DFT results

formula  space group  theory  formation energy [eV per atom]
RbAg(NO3)F  Pnn2  r2SCAN meta-GGA  -1.06